DFT results

triclinic C13H11NO5 in P-1 by DFT-HSE06 => computed smallest direct gap 3.06 eV, computed E_gap with SO coupling 3.03 eV